Q: What does DFT-PBEsol give for a freestanding sheet of SnO?
A: The ionization energy is 5.51 eV.